DFT results

germanium-I, carbon-bismuth pair (C_{Ge}–Bi_{Ge}), at the measured lattice, charge 0, spin 1/2, about C3v symmetry, nucleus: Ge with 4 Ge at 2.44 to 2.46 Å, 3.65 Å from the atom with the most spin, mean of 3 alike; r2SCAN on HSE06 geometries (remark: the isotropic part lacks core polarization); isotropic ⁷³Ge hyperfine coupling a: -8.61 MHz; axial ⁷³Ge hyperfine coupling b (A∥ = a + 2b): -0.53 MHz